Computed values

Crystal	Space group	Case	experiment	Theory	Result
Ta2VFe3	P63/mmc	-	-	PET-OMat-S (machine-learned potential)	formation energy -0.23 eV per atom
BaIrRhO₆	#149	neutral native Rh interstitial (Rhᵢ), 27-atom cell, μ_i = μ_i(pure element)	-	PET-MAD-S 1.6 (machine-learned potential)	formation energy -1.55 eV
Ga2Se3	C2/m	neutral Se vacancy (site 3 of 3), 30-atom cell	undoped Ga2Se3 (β, Cc): band gap 2.04 eV (77 K, indirect, electroabsorption)	DD-r2SCANH	theoretical widest gap near the Fermi level 2.486 eV; theoretical gap between filled and empty levels 2.486 eV
V₆AlSn	#200	substitutional Ge impurity at the Al site (Ge_Al), 1/4 substitution	-	PET-OMat-S (machine-learned potential)	substitution energy -0.69 eV